DFT results

crystal; symmetry; theory; result
RbSr2RuO5; Immm; r2SCAN; "magnitude of e²qQ/h at the Sr site 28.6 MHz; max. NQR freq. (Sr) 4.69 MHz; Ru-site Vzz 9.59 ×10²¹ V/m²; EFG asymmetry parameter η at the Ru site 0.30; magnitude of e²qQ/h at the Ru site 107 MHz; max. NQR freq. (Ru) 31.4 MHz"
FePbTl2Br6; P-1; r2SCAN+U+rVV10; "minimum Fe–Br interatomic distance 2.58 Å; minimum Pb–Br interatomic distance 2.98 Å; minimum Tl–Br interatomic distance 3.32 Å"
Fe4TiSc; F-43m; r2SCAN; electronic density of states at the Fermi level N(EF) 0.41 per eV per atom
TlRbFr2Br6; Fm-3m; r2SCAN+rVV10; "average Bader volume of Fr 49.9 Å³; average Bader volume of Rb 25.4 Å³; average Bader volume of Tl 18.7 Å³; average Bader volume of Br 43.5 Å³"